Lu2TeSeH2 in P-6m2, no. 187, 1 + 1 superlattice / PBEsol / bulk modulus: 87 GPa
Ti4Ru3Al in Pmmm, no. 47 / PET-OMat-S (machine-learned potential) / bulk modulus: 175 GPa